Simulation summary

| crystal | symmetry | case | functional | remark | calculated widest DOS gap near the Fermi level E_F [eV] |
|---|---|---|---|---|---|
| CdZnSeTe | #9 | In-for-Zn substitution, substitution level 1/8 | DFT-HSE06 | doubtful: the k-mesh, or the interpolation on it, may be too coarse | 1.283 |